pristine Rh(111), surface Rh atom (bonded to 9 Rh, and to O of the adsorbate; 0.1 Å above the adsorbate-free surface's top heavy atom) beside intact adsorbed acetic acid, at a coverage of 1.01/nm²
functional: PBEsol ΔSCF on r2SCAN+rVV10 geometries
core-level Rh 3d5/2 binding energy (from the Fermi level, calibrated to one measured line): 307.07 eV
core-level Rh 3d5/2 binding-energy shift (relative to the substrate's own line): -0.14 eV